First-principles data

Task: estimate the r2SCAN+rVV10 result for β-TeO3(10-11) deposited on orthorhombic SrCaSi(100).
Answer: work of separation per unit area 7.77 J/m2, closest atomic contact across the interface 1.70 Å and interface dipole Δ 6.28 eV

Q: What does r2SCAN+rVV10 with HSE06 band edges give for a H-phase Ti2AlN(0001)/rhombohedral NdAlO3(10-11) stack (remark: this method failed a lab check: a barrier's change between two metals on one substrate; 4f levels left out)?
A: The Ec − EF at the interface is 1.63 eV and the EF − Ev at the interface is 4.04 eV.

Task: estimate the r2SCAN with HSE06 band edges result for largely disordered Zr3Cr on amorphous Al2O3 with 7 O/nm² between them (remark: a learned potential made the glass; doubtful).
Answer: EF − Ev at the interface 5.208 eV

Task: estimate the r2SCAN+rVV10 with HSE06 band edges result for R-3m Bi2GeTe4(0001) on Fm-3m LaN(100).
Answer: valence band offset of Bi2GeTe4 with respect to LaN -0.16 eV